Computed values

K2Na2BaSb2 (R-3m) was studied in r2SCAN+rVV10, where its E_compound − E_competing phases equals 23 meV atom⁻¹.